We ran r2SCAN on a neutral Mg vacancy in Mg2CuAs2O8 (P-1) (26-atom cell, from the pure elements) (remark: doubtful) and found that its defect formation energy is 9.0 eV. When a (110) slab of BiAgMg (around 12 Å in thickness) is calculated with LDA, the E_vac − E_F is 4.3 eV. When Al2CuTi3 (No. 10) is calculated with vdW-DF3-opt2, the DOS within ~0.4 eV of E_F is 0.969 states/eV per atom. When a chlorine-on-oxygen substitution (site 1 of 2) in Ni2CoNaO6 (No. 12) (1-in-30 replacement) is calculated with HSE06, the calculated largest gap near E_F is 2.219 eV, the calculated energy of the lowest unoccupied state relative to the highest occupied state is 2.219 eV, the M_tot per cell is 1 μ_B and the largest local magnetic moment (spin contribution) is 0.844 μ_B. When a (110)-oriented ZnRhSc2 surface (No. 225) (6.9-Å-thick slab) is calculated with HSE06, the E_vac − E_F is 3.7 eV. When TiVPt6 (P4/mmm) is calculated with mBEEF, the net magnetization is 0.2 μB per atom. When V substituting for Mn in MnAl12 (Im-3) (1 in 4) is calculated with MACE-MPA-0 (machine-learned potential), the substitution energy is 0.0 eV. We ran PBEsol on WZr2Si2 (No. 127) and found that its volume is 17 Å3/atom. When C substituting for B in YRh2NiB (P2/m) (1 in 6) is calculated with HSE06, the substitution energy is 1.8 eV. We ran BEEF-vdW on Ti2NiFeO6 (No. 146) (remark: doubtful: the cell isn't fully relaxed) and found that its ΔH_f is -2.2 eV/atom. When the (11-20) surface of NaLi2LaP2 (P-3m1) (6.4 Å film) is calculated with HSE06, the specific surface energy is 1.0 J/m^2. We ran LDA on the (100) surface of CaZn3Ge2 (C2/m) (7.2 Å film) and found that its DOS within ~0.2 eV of E_F is 0.315 states/eV per atom.